- FePdGa2 [P4/mmm]: r²SCAN product of resistivity and electron mean free path along the least favourable axis 34.4 ×10⁻¹⁶ Ω m²
- ScTaSi2O8 [I-4m2]: HSE06 calculated smallest valence-to-conduction band separation at the same k-point 5.65 eV, calculated E_gap with SO coupling 5.34 eV, calculated minimum direct band gap with spin-orbit coupling 5.62 eV
- ThNF [R-3m]: r²SCAN shifted to the HSE06 gap refractive index in the long-wavelength limit 2.22, optical permittivity ε_opt 4.91, n(589 nm) 2.29, optical birefringence (λ → ∞) 0.088, optical birefringence at 589 nm 0.101, reciprocal dispersive power 23
- CaRhPd [Imma]: r²SCAN ε1 at 633 nm -11, optical dielectric constant (imaginary part, 633 nm) 17
- Rb₄TeSe [P4/mmm]: r²SCAN+rVV10 mh (∥ ab) 7.0 m₀, c-axis hole mass mh,c 8.4 m₀
- KGaSnTe₃ [Cmcm]: r²SCAN+rVV10 imaginary dielectric function ε2 (interband only) at 0.5 eV 7.2, imaginary dielectric function ε2 (interband only) at 0.75 eV 4.5, imaginary dielectric function ε2 (interband only) at 1 eV 3.9, imaginary dielectric function ε2 (interband only) at 1.25 eV 1.9, imaginary dielectric function ε2 (interband only) at 1.5 eV 1.4, imaginary dielectric function ε2 (interband only) at 2 eV 6.1
- CePdAs [P6₃/mmc]: r²SCAN imaginary dielectric function ε2 (interband only) at 3 eV 12, imaginary dielectric function ε2 (interband only) at 5 eV 9.1
- CaGaSb [Cmcm]: r²SCAN+rVV10 shortest Ga–Ga distance 2.57 Å, dNN(Ga–Sb) 2.76 Å, dNN(Ca–Sb) 3.18 Å
- Ce₄C₂IBr₄ [C2/m]: r²SCAN+rVV10 I 5p orbital occupancy per atom 5.2, band center ε_5p − EF of occupied I states -4.41 eV, Br 4p orbital occupancy per atom 5.3, band center ε_4p − EF of occupied Br states -5.18 eV
- La₂Pt₄Ge₃P [P-4m2]: r²SCAN calculated E_gap with SO coupling 0.00 eV
- CaY₃Zn₂ [P4/mmm]: r²SCAN ε1 at 633 nm -4.4, optical dielectric constant (imaginary part, 633 nm) 15
- YHfAu₄ [P4/mmm]: r²SCAN EFG Vzz (Y) -1.19 ×10²¹ V/m², (Vxx − Vyy)/Vzz at the Y site 0.00, EFG Vzz (Hf) -8.95 ×10²¹ V/m², (Vxx − Vyy)/Vzz at the Hf site 0.00, absolute value of eQV_zz/h at the hafnium nucleus 729 MHz, highest-frequency Hf NQR line 156 MHz